monoclinic La6CAs2 (P21/c, monoclinic); r²SCAN+rVV10; band center ε_4s − E_F of occupied As states -10.62 eV; 4p orbital population per As atom (occupied states) 3.7; band center ε_4p − E_F of occupied As states -2.78 eV